Computed values

WC gives Hf$_{2}$S [P6$_{3}$/mmc, No. 194] (-0.8% biaxial strain in the (0001) plane) a DOS near E$_{F}$ (about ±0.4 eV) of 0.439 states/eV per atom.